DFT results

crystal, system, functional, remark, core-level Ga 2p binding-energy shift (relative to its element's mean in the defect-free film) [eV]
amorphous InGaZnO4, "Ga atom (with a share of the trapped electrons; neighbours O at 1.90, 1.93 and 1.94 Å; nearest metal Zn at 2.49 Å; 3.8 Å from the defect) at an O vacancy (charge 0; the missing O was bonded to 2 Ga and 1 Zn; nearest metals Ga at 2.3 Å, Zn at 2.7 Å, Ga at 3.1 Å, Ga at 3.2 Å and Zn at 3.5 Å)", HSE06 ΔSCF on r²SCAN geometries, not checked against measurements; a learned potential made the glass; includes a lasting rearrangement of the glass, -0.79